Computed values

formula; symmetry; system; theory; remark; result
rock-salt CTa; #225; vacancy–oxygen defect pair (V_C–O_C), lowest-energy structure on the migration pathway; RPBE; not checked against measurements; "lowest principal value of the elastic dipole (positive if it expands the crystal) -0.8 eV; middle principal value of the elastic dipole (positive if it expands the crystal) 0.2 eV; highest principal value of the elastic dipole (positive if it expands the crystal) 0.6 eV"
B20 AlPt; -; -; r²SCAN + Boltzmann transport with electron-phonon scattering; "this method missed its lab check on Hall coefficients for a constant mean free path; may not be converged"; "ordinary weak-field Hall coefficient at 295 K (negative if electron-like) 1.22 ×10⁻¹⁰ m³/C; phonon-limited Hall mobility at 295 K 5.4 cm²/(V s)"
GaCl2(H2O)-PH2 + Br2 reaction in water (Ga–P bond oxidation, cluster model of GaP); -; extra explicit H2O: 3, etchant: 1 mol/L, reaction type: multistep oxidation; ωB97M-V/C-PCM//B3LYP-D4; "this method missed its lab check; the change with temperature is unreliable; the metal has fewer neighbors than in many solids, so may react far more easily than its film; the metal may hold too few waters; ωB97M-V's barriers on metals are below measured ones"; log10 of the Eyring rate per bond in s⁻¹ (80 °C, 1 mol/L of etchant) 6.9
the gas-phase reaction SiH2(NEt2)2 + H2O → SiH2(NEt2)(OH) + HNEt2; -; -; ωB97M-V//PBE0-D3(BJ); "not checked against measurements; the barrier from the reactants' complex may be much higher"; "activation enthalpy at 298 K (one step, from separated reactants) 60.1 kJ/mol; Gibbs energy of activation at 298 K and 1 bar (one step, from separated reactants) 113 kJ/mol; Gibbs energy of activation at 500 K and 1 bar (one step, from separated reactants) 147 kJ/mol; Gibbs energy of activation at 700 K and 1 bar (one step, from separated reactants) 181 kJ/mol"
substrate-free Hf0.5Zr0.5O2 film 8 cation layers thick, cut parallel to the (011) plane of the monoclinic P21/c crystal; -; Hf and Zr planes interleaved one by one, +1.5% applied biaxial strain, both faces bare; HSE06 on r²SCAN+rVV10 geometries; not checked against measurements; "surface energy (mean of both faces, relative to the equally strained crystal) 1.5 J/m²; energy relative to the bulk monoclinic (P21/c) phase without strain 456.2 meV per cation; energy of the equally strained crystal that it was cut from relative to the bulk monoclinic (P21/c) phase without strain 10.3 meV per cation; magnitude of the difference between its faces' vacuum levels 0.03 eV"
H-containing amorphous SiOCN (11 at.% H, simulated as Si40O40N18C10H14); -; one H2O molecule; transition-state theory on rev-vdW-DF2 on r²SCAN+rVV10 geometries; "not checked against measurements; the glass is a bond-switching model; for the intact gas, which may also react with the glass; uncertain by an order of magnitude or more; a real film may be far more permeable; in some cells the top is approximate, as no saddle converged"; "log10 of the permeability in mol/(m s Pa) (dilute gas, 200 °C, median over 5 cells) -17.9; log10 of the permeability in mol/(m s Pa) (dilute gas, 400 °C, median over 5 cells) -17.0"
Mo4/Ti(0001); -; putative global minimum, unreacted with the surface; RPBE; "the same calculation in r2SCAN+rVV10 missed its lab check; rests on an intact structure that is metastable against reacting with the surface; the slab's magnetism may be an artefact"; "binding energy per atom against isolated adatoms (positive if bound) 0.63 eV; energy to detach one atom as an isolated adatom 0.99 eV; energy per atom relative to the bulk metal 0.83 eV; binding energy per atom against free atoms (positive if bound) 4.82 eV; energy to split into adsorbed clusters of 2 and 2 atoms 0.98 eV"
Y on the Zr sublattice at the 180° domain boundary on (100) in polar orthorhombic ZrO2 (Pca2_1, No. 29); -; defect of charge -1 at (0, 0, 0) in paraelectric parent coordinates, one per 51 Å² of wall, tetragonal pattern unreversed, polar layers unshifted; r²SCAN on r²SCAN+rVV10 geometries; "not checked against measurements; uncorrected for its images' field, which can attract the wall"; size of its energy difference between the two domains 0.005 eV
elementary step CF2O* + * → CF2* + O* on Mo(110); -; -; harmonic transition-state theory on optB88-vdW//rev-vdW-DF2; the same calculation in rev-vdW-DF2 missed its lab check on barriers; "log10 of the forward rate constant in s⁻¹ (200 °C) 11.9; log10 of the forward rate constant in s⁻¹ (300 °C) 12.1; log10 of the forward rate constant in s⁻¹ (400 °C) 12.2; log10 of the backward rate constant in s⁻¹ (300 °C, per site at unit coverages) 2.4; log10 of the reaction probability per collision from the gas (300 °C) 0.0"
a-SiO2 (4.1 OH/nm²); -; reaction O-H* + MoOCl4 → O-MoCl4(OH)*, cell footprint 1.45 nm², gas pressure set to 10 Pa; transition-state theory on optB88-vdW//r²SCAN+rVV10; "r2SCAN+rVV10 missed its lab check on sticking probabilities; one patch of a glass that a learned potential made; the slab has a lower form; with estimated vibrations"; log10 of the rate constant of the reaction from the adsorbed state in s⁻¹ (250 °C) 6.4
clean InN(11-20) surface; -; reaction Mg (adatom) + In (top layer) → Mg (top layer) + In (adatom) (an adatom's exchange into the top layer), surface cell area 1.40 nm²; HSE06-D3(BJ)//r²SCAN+rVV10; not checked against measurements; reaction energy -1.18 eV
CMo2; #60; Ni in solid solution, rich conditions defined by equilibrium with the elemental solids or by vacancy formation energies falling to zero, other intermetallic or compound phases disregarded; PBEsol on r²SCAN geometries; not checked against measurements; "equilibrium activation energy of diffusion as an interstitial, from its most stable site (Mo-rich) 3.52 eV; equilibrium activation energy of diffusion as an interstitial, from its most stable site (C-rich) 3.82 eV"
gaseous Ta(NMe2)5; -; -; PBE0-D3(BJ); -; "shortest Ta-N distance (centre to ligand) 1.980 Å; longest Ta-N distance (centre to ligand) 2.039 Å; intrinsic atomic orbital charge on the central Ta 1.53 e; Bader charge on the central Ta 2.69 e"
PtSi; #62; randomly distributed O interstitials, 6.0 defects per 100 lattice sites; PBEsol; "the perfect host distorts too; many defects may have changed form on relaxing"; "density 12.0 g/cm³; volume change from the perfect crystal with as many sites (uncertain by 0.5 points or more) 4.6 %"
bulk TiO2; P42/mnm; etch reaction TiO2(s) + 4 CH3OH(g) → Ti(OCH3)4(g) + 2 H2O(g); rev-vdW-DF2//r²SCAN+rVV10; only r2SCAN+rVV10 has a lab check's verdict; overall reaction energy per atom removed 0.58 eV
polar o-phase (Pca21) ZrO2 (111) film with 5 layers of metal ions and vacuum on both sides; -; c-axis polarization, 2 H2O added to each side of the slab, in-plane cell area 46 Å²; r²SCAN+rVV10; not checked against measurements; energy of the crystal that it was cut from relative to the bulk monoclinic (P21/c) phase 34.8 meV per cation
cubic CdS; #216; silicon atom occupying a sulfur lattice site; r2SCAN; the spin is unsure; "unpaired electrons (charge +4) 0.0; unpaired electrons (charge +2) 0.0; unpaired electrons (charge -1) 1; local moment on the Si atom (charge -1, in its PAW sphere) 0.19 μB"
Cl-terminated Si(111); -; reaction SiH2(g) + Cl* → SiH2Cl* (insertion in a surface bond) at a surface Si atom, surface cell area 1.15 nm²; r²SCAN+rVV10; "other bonds change too; the saddle covers only part of the step; the saddle may be that of another motion"; zero-point correction to the activation barrier (from an intermediate) -0.06 eV
tetragonal (P42/nmc) HfO2 with Sb on 18.8% of the cation sites and compensating vacancies on 4.69% of the O sites; -; stress-free, one quasi-random Hf26Sb6O61 cell; LDA; "the same calculation in r2SCAN+rVV10 missed its lab check; the tetragonal cell is distorted, and is tetragonal only on average"; "mean static permittivity (at fixed strain) 29.5; lowest principal static permittivity (at fixed strain) 24.1; middle principal static permittivity (at fixed strain) 31.4; highest principal static permittivity (at fixed strain) 32.8"
CN4Si2; #41; arsenic atom occupying a carbon lattice site; DD-RSH-CAM; "a lower state may be missing; this method missed its lab check on levels"; "zero phonon line (electron capture at charge 0) 4.58 eV; relaxation energy (electron capture at charge 0) 0.79 eV; mean phonon energy (electron capture at charge 0) 100 meV; lower bound on the Huang Rhys factor (electron capture at charge 0) 7.9; classical barrier to nonradiative capture (electron capture at charge 0) 4.57 eV; emission peak if radiative (electron capture at charge 0) 3.79 eV"
amorphous In-Ga-Zn oxide (In:Ga:Zn = 1:3:6); -; "Zn atom (neighbours O at 1.94, 1.96, 1.97 and 2.13 Å; nearest metal Ga at 2.79 Å; 2.54 Å from the defect) at interstitial H (charge +1; as a hydroxyl; nearest metals Zn at 2.5 Å, Zn at 2.5 Å, Zn at 2.5 Å, In at 2.6 Å and Zn at 3.1 Å)"; r2SCAN; "not checked against measurements; a learned potential made the glass; without the cell's charged background, about 0.2 eV higher per unit of positive charge; with the core hole its sign may differ"; "initial-state Zn 1s binding-energy shift (relative to its element's mean in the defect-free film) 0.24 eV; initial-state Zn 1s binding-energy shift (relative to the same atom without the defect) 0.35 eV"
reaction NH* + O* → OH* + N* on Co(0001); -; -; harmonic transition-state theory on optB88-vdW//rev-vdW-DF2; the same calculation in rev-vdW-DF2 missed its lab check on barriers; "log10 of the forward rate constant in s⁻¹ (200 °C, per site at unit coverages) -1.1; log10 of the forward rate constant in s⁻¹ (300 °C, per site at unit coverages) 1.4; log10 of the forward rate constant in s⁻¹ (400 °C, per site at unit coverages) 3.1; log10 of the backward rate constant in s⁻¹ (300 °C, per site at unit coverages) 4.4"
single Zn-for-Rh substitution 2.3 Å under the mixed Al–Rh termination of RhAl(110); -; -; rev-vdW-DF2; -; "height of Zn above the clean surface's top atoms -2.04 Å; displacement of Zn from the lattice site 0.21 Å; distance from Zn to the nearest Al 2.65 Å; distance from Zn to the nearest Rh 2.74 Å; Bader charge of Zn -0.20 e; largest displacement of a host atom 0.26 Å"
gaseous Mo(MeCp)(CO)(NO)⁺; -; doublet, cation of: carbonyl(methylcyclopentadienyl)(nitrosyl)molybdenum; ωB97X-D3(BJ); -; "shortest Mo-C distance (center to ligand) 2.102 Å; longest Mo-C distance (center to ligand) 2.448 Å; Mo-N distance 1.794 Å; C-Mo-MeCp angle 117 degrees; C-Mo-N angle 90 degrees; MeCp-Mo-N angle 122 degrees"